Simulation summary

trigonal Hf$_{9}$N$_{22}$Zr$_{12}$ [P$\bar{3}$m1]
functional: r2SCAN
D$_{calc}$: 9.60 g/cc
decomposition energy ΔE$_{d}$ (compound minus competing phases): 48 meV per atom
atomization energy per atom: 7.27 eV atom⁻¹
DOS at E$_{F}$: 0.14 per eV per atom

rhombohedral BiCsTe$_{2}$ [R$\bar{3}$m]
functional: r2SCAN+rVV10
D$_{calc}$: 6.14 g/cc
decomposition energy ΔE$_{d}$ (compound minus competing phases): -25 meV per atom
atomization energy per atom: 2.83 eV atom⁻¹

monoclinic Ca$_{2}$O$_{7}$Ta$_{2}$ [P2$_{1}$]
functional: r2SCAN
D$_{calc}$: 6.55 g/cc
decomposition energy ΔE$_{d}$ (compound minus competing phases): -9 meV per atom
atomization energy per atom: 6.96 eV atom⁻¹

ZnHf2O5 [Cmcm]
functional: r2SCAN
D$_{calc}$: 7.81 g/cc
decomposition energy ΔE$_{d}$ (compound minus competing phases): 84 meV per atom
atomization energy per atom: 6.73 eV atom⁻¹